Within PBEsol+DMFT at 600 K with a fixed double counting, paramagnetic, with an assumed rate for phonons, Co7Ni (space group P-6m2) (double counting: fixed, bands: pbesol, kelvin: 600) is found to have a DMFT resistivity in the paramagnetic state at 600 K of 37 μΩ·cm and a paramagnetic DMFT Seebeck coefficient at 600 K of 4 uV/K.